r²SCAN gives V4C2SbAs (P-6m2) a formation enthalpy of -0.49 eV/atom.
r²SCAN predicts that CaRh3Si2 (Imma) has a C11 of 339 GPa, a C12 of 106 GPa, a C13 of 120 GPa, a C22 of 273 GPa, a C23 of 83.9 GPa and a C33 of 273 GPa.
HSE predicts that sarabauite CaSb₁₀O₁₀S₆ has a computed bandgap of 2.50 eV.
r²SCAN gives Y₆ON₅ (No. 12) an unscreened plasma frequency of 3.92 eV, an rms band velocity at the Fermi level of 8.13 ×10⁵ m/s, a ρ_0 × λ of 26.2 ×10⁻¹⁶ Ω m², a lowest free-carrier plasma energy of 3.83 eV, a maximum plasma energy ħω_p of 4.06 eV and a ρ × λ (best axis) of 24.5 ×10⁻¹⁶ Ω m².
r²SCAN predicts that Y₃SiS₂ (No. 71) has an EFG tensor eigenvalue V_zz for Si of 0.66 ×10²¹ V/m², an EFG asymmetry parameter η at the Si site of 0.28, an EFG tensor eigenvalue V_zz for S of 0.66 ×10²¹ V/m², an EFG asymmetry parameter η at the S site of 0.68, an absolute value of the nuclear quadrupole coupling constant of sulfur of 1.11 MHz and a S NQR frequency ν_NQR (highest line) of 0.597 MHz.
r2SCAN+SOC gives C₁₆H₂₈N₂NiO₁₀S₄ (No. 2) a r2SCAN band gap with spin-orbit coupling of 0.95 eV.
r²SCAN gives KAgZrF₆ (No. 149) an ab-plane effective electron mass of 0.71 mₑ and an electron effective mass along the c axis of 0.87 mₑ.
r2SCAN+rVV10 predicts that C₁₂H₂₂N₆O₁₀ (No. 2) has a convex hull distance ΔE_hull of 449 meV atom⁻¹, an E_coh per atom of 4.28 eV/atom and a D_calc of 1.58 g/cm³.
r²SCAN gives La₂Pt₂In (No. 65) a volume-normalized absorption cross section of a small nanosphere in water (400–700 nm) of 17 μm²/μm³ and a volume-normalized absorption cross section of a small nanosphere in water (700–1350 nm) of 6.6 μm²/μm³.
r2SCAN+rVV10 gives CsCaDyBr₆ (No. 163) a formation enthalpy of -2.18 eV/atom.
r²SCAN gives La₂NiIr₃Si₄ (No. 115) a density of states at the Fermi level of 0.59 per eV per atom.
r²SCAN predicts that Pd₃Au (No. 139) has a volume-normalized absorption cross section of a small nanosphere in water (400–700 nm) of 18 μm²/μm³ and a volume-normalized absorption cross section of a small nanosphere in water (700–1350 nm) of 3.5 μm²/μm³.
r²SCAN predicts that Li₈USe₆ (No. 148) has a volume of 20.1 Å³ per atom.
r2SCAN+rVV10 shifted to the HSE06 gap predicts that AgMg₂InSe₄ (No. 8) has a computed excess of the optical onset over the energy gap of 0.14 eV, an E_onset (direct absorption, α = 10/μm) of 3.39 eV, a direct-transition absorption coefficient α(589 nm) of 4.3 per μm and an ideal solar cell efficiency for a 0.5 μm thick absorber with direct absorption only of 28.0 %.
r²SCAN predicts that La₅Pt₅Au₂ (No. 12) has an unscreened Drude plasma frequency ħω_p of 2.90 eV, a minimum Drude plasma frequency over polarization directions of 2.37 eV, a first (lowest) plasmon energy of 11.82 eV, a solar absorptance of an opaque sample of 48 %, a light transmittance τ_v of a 10 nm layer of 35 % and a width of the hyperbolic region of 0.00 eV.
r²SCAN predicts that VFeRuIr (Pmmm) has an EFG tensor eigenvalue V_zz for V of -0.88 ×10²¹ V/m², an EFG asymmetry parameter η at the V site of 0.61, an absolute value of the nuclear quadrupole coupling constant of vanadium of 1.10 MHz, a V NQR frequency ν_NQR (highest line) of 0.227 MHz, an EFG tensor eigenvalue V_zz for Fe of 2.22 ×10²¹ V/m² and an EFG asymmetry parameter η at the Fe site of 0.54.